Computed values

1. (101)-oriented alpha-cristobalite SiO$_2$ with 4.9 Q3 Si-OH surface sites per nm², band of the Si-O stretch of OH bonded to Si (mixed with the bend of OH bonded to Si; motion of the slab's own bonds; 2 modes per cell) at the reacting site after the step O-Mo(NMe2)3* → O-MoH(NMe2)2* + MeN=CH2 (earlier: Mo(NMe2)4 binds at O-H and loses NMe2 as HNMe2), A$_{cell}$ = 1.6 nm²: r2SCAN+rVV10 (remark: not checked against measurements; the product may have lower forms) infrared intensity (per cell, field normal to the surface) 85 km/mol
2. amorphous InGaZnO$_4$ with a surface OH density of 6.9 nm⁻², band of the skeletal bend at Al bonded to two Cl and two O (mixed with the In-O stretch of OH bonded to Al and In; one mode per cell) at the reacting site before the step O-H* + O-AlCl2* → (O)2AlCl* + HCl (earlier: AlCl3 monomer binds at O-H and loses Cl as HCl), A$_{cell}$ = 1.2 nm²: DFT (PBEsol) (remark: not checked against measurements; one small patch, and a learned potential made the glass; other bonds also changed, which the equation doesn't show; less sure, as it couples to atoms that were held) infrared intensity (per cell, field normal to the surface) 34 km/mol
3. hydroxylated α-Al2O3(0001), with 15.3 bridging OH per nm², band of the rock of CH3 bonded to C (mixed with the twist of CH2 bonded to C and Zn; the higher in wavenumber of 2 such; one mode per cell) at the reacting site after the step O-SiMe3* + ZnEt2 → O-ZnEt* + SiMe3Et (earlier: SiMe3(NMe2) binds at O-H and loses NMe2 as HNMe2), 1.4 nm² cell: DFT (PBEsol) (remark: not checked against measurements; another conformer than in r2SCAN+rVV10; the product may have lower forms; rough, from few k-points) infrared intensity (per cell, summed over both in-plane directions) 4.0 km/mol
4. bare Ta(110), band of the skeletal bend at CH bonded to two C and two Ta (mixed with the symmetric Ta-C stretch of CH bonded to two C and two Ta; the lower in wavenumber of 2 such; 2 modes per cell) at the reacting site after the step RuCp2 → Ru(C5H5)* + C5H5*, 1.2 nm² cell: r2SCAN+rVV10 (remark: not checked against measurements; the product may have lower forms) infrared intensity (per cell, field normal to the surface) 0.2 km/mol
5. NH$_2$/NH-terminated β-Si$_3$N$_4$(0001) (6.0 NH$_2$ nm⁻², 6.0 NH nm⁻²), band of the antisymmetric N-H stretch of NH2 bonded to Si (one mode per cell) at the reacting site after the step N-H* + HfBr4 → N-HfBr3* + HBr, A$_{cell}$ = 1.5 nm²: DFT (PBEsol) (remark: not checked against measurements; the product may have lower forms; rough, from few k-points) infrared intensity (per cell, summed over both in-plane directions) 46 km/mol
6. clean (110) surface of molybdenum, band of the antisymmetric deformation of CH3 bonded to C (8 modes per cell) at the reacting site after the step SiH3(NiPr2) → SiH3* + NiPr2*, A$_{cell}$ = 1.1 nm²: r2SCAN+rVV10 (remark: not checked against measurements; the product may have lower forms) infrared intensity (per cell, field normal to the surface) 20 km/mol
7. 2×1 Si(001) surface (clean except at the reaction site), band of the Si-H stretch of SiH bonded to Ge and two Si (one mode per cell) at the reacting site before the step H* + Cl* → HCl(g) (at the two atoms of one dimer (Si-H and Ge-Cl)), A$_{cell}$ = 2.4 nm²: rev-vdW-DF2 (remark: not checked against measurements) infrared intensity (per cell, field normal to the surface) 11 km/mol
8. Ru(0001) + 1/4 ML O (hcp hollows, 2×2), band of the rock of CH3 bonded to Si (mixed with the antisymmetric Si-C stretch of CH3 bonded to Si; the 3rd highest in wavenumber of 3 such; 3 modes per cell) at the reacting site after the step SiMe3(NMe2) → SiMe3* + NMe2*, A$_{cell}$ = 1.0 nm²: DFT (PBEsol) (remark: not checked against measurements; the product may have lower forms) infrared intensity (per cell, field normal to the surface) 0.1 km/mol
9. GaN(10-10), with one NH2 on each top Ga and one H on each top N, band of the wag of NH2 bonded to Ga (mixed with the rock of NH2 bonded to Ga; the higher in wavenumber of 2 such; one mode per cell) at the reacting site after the step N-H* + HfCl4 → N-HfCl3* + HCl, 1.0 nm² cell: DFT (PBEsol) (remark: not checked against measurements; the product may have lower forms; rough, from few k-points) infrared intensity (per cell, summed over both in-plane directions) 75 km/mol
10. hydroxylated monoclinic HfO2(-111), with 2.3 terminal OH and 2.3 bridging OH per nm², band of the antisymmetric Hf-O stretch of OH bonded to two Hf (one mode per cell) at the reacting site after the step O-H* + HfI4 → O-HfI3* + HI, 1.3 nm² cell: r2SCAN+rVV10 (remark: not checked against measurements; the product may have lower forms; less sure, as it couples to atoms that were held) infrared intensity (per cell, field normal to the surface) 0.1 km/mol